Simulation summary

formula & symmetry & expt. & theory & result \\
\hline
tetragonal As2Fe2Sr & I4/mmm, #139 & density = 6.098 g/cm³ (ThCr2Si2 type, single crystal, 250 K, single-crystal x-ray diffraction) & r2SCAN+rVV10 & crystal density 5.91 g/cm³; energy relative to competing phases -67 meV atom⁻¹; cohesive energy of the solid 4.23 eV/atom; N(EF) 0.09 per eV per atom \\
OsBeSi & P4/nmm & - & r²SCAN & crystal density 10.82 g/cm³; cohesive energy of the solid 5.87 eV/atom \\